4H-silicon carbide, Au_i, 4H polytype, charge +2, spin 1/2, about Cs symmetry, nucleus: C with 4 Si at 1.88 to 1.89 Å, 2.86 Å from the atom with the most spin
functional: DD-PBE0 on HSE06 geometries
isotropic ¹³C hyperfine coupling a: 12.0 MHz
axial ¹³C hyperfine coupling b (A∥ = a + 2b): 3.96 MHz
net spin on the atom (in its Voronoi cell): 0.036 electrons

C [Fd-3m], B on C's site next to B on C's site, charge -1, spin 1/2, about D3d symmetry, nucleus: C with 4 C at 1.53 to 1.54 Å, 3.81 Å from the atom with the most spin, mean of 6 alike
functional: r2SCAN on HSE06 geometries
remark: in a test radical the isotropic part was over 25% off the all-electron value
isotropic ¹³C hyperfine coupling a: 4.55 MHz
axial ¹³C hyperfine coupling b (A∥ = a + 2b): 1.05 MHz